First-principles data

We ran PET-OMat-S (machine-learned potential) on ReW3V4Zr4 (No. 12) (+2% uniaxial deformation along [100]) and found that its strain energy is 2.317 meV atom⁻¹ and its σ (uniaxial, tension positive) is 2.206 GPa.